Calculated properties

## MoOCp adsorbed on Mo(321)
rev-vdW-DF2 results
shortest bond from adsorbate Mo to surface Mo: 2.40 Å
shortest bond from adsorbate C to surface Mo: 2.18 Å
shortest bond from adsorbate O to surface Mo: 2.02 Å
Mo-C bond length within the adsorbate: 2.55 Å
longest C-C bond length within the adsorbate: 1.49 Å
Mo-O bond length within the adsorbate: 2.09 Å